CaIrO3 (space group Cmcm); DFT-HSE06; energy of formation -1.72 eV/atom
CrIr (space group Pmma); DFT (LDA); calculated band gap 0.00 eV
trigonal K6 O1 S1 Se1 (space group P3m1, trigonal), 1 + 1 superlattice; AM05; hole mass (harmonic mean over directions) 1.457 m_e
cubic Cr3 Sn1 (space group Pm3̄n, cubic); SevenNet-0 (machine-learned potential); energy of formation 0.12 eV/atom